Calculated properties

compound  symmetry  functional  result
Li6MgBr2Cl6  Fm-3m  DFT-r2SCAN  valence-band separation E_v1 − E_v2 0.00 eV
rubidium zinc chromium chloride (RbZnCrCl6)  P312  r²SCAN+U+rVV10  density-of-states mass of conduction electrons 10 m₀; conduction band effective density of states N_c at room temperature 7.9e+20 per cm³; energy distance to the next-lowest conduction band with the same spin orientation 0.00 eV; energy separation to the opposite-spin conduction band minimum 1.10 eV; m_h 12 m₀; m*_DOS,h 7.8 m₀